Cr3(PO4)2 (chromous phosphate) (space group P21/c, monoclinic) by r2SCAN+U shifted to the HSE06 gap -> E_onset (direct absorption, α = 1/μm) 4.02 eV, calculated onset energy in excess of the band gap Eg 0.08 eV, E_onset (direct absorption, α = 10/μm) 4.07 eV, α at 589 nm (direct transitions only) 0.00 per μm, ideal PCE at 0.5 μm absorber thickness (direct transitions only) 0.0 %
In15Bi intermetallic (space group P-6m2, hexagonal) by r2SCAN -> average net Bader charge per In atom 0.02 e, average net Bader charge per Bi atom -0.29 e
AgBiOSe (space group Pca21, orthorhombic) by r2SCAN -> O 2p orbital occupancy per atom 4.9, occupied O 2p band center relative to the valence band maximum -3.90 eV, Se 4p orbital occupancy per atom 4.8, occupied Se 4p band center relative to the valence band maximum -2.17 eV
C4H7N3O3 (space group P21/c, monoclinic) by r2SCAN+rVV10 -> N 2p orbital occupancy per atom 2.8, occupied N 2p band center relative to the valence band maximum -6.33 eV